With r²SCAN+rVV10, we obtain for an Ir atom (bonded to H and 9 C) of intact adsorbed (1,3-cyclohexadiene)(methylcyclopentadienyl)iridium on Ir(111)-(2×2) with 0.25 ML of O in fcc sites (coverage 0.98 × 10¹⁴ cm⁻²) a bond length Ir-H of 1.90 Å, a shortest bond length Ir-C of 2.11 Å, a longest bond length Ir-C of 2.31 Å and a height above the adsorbate-free surface's top heavy atom of 2.9 Å.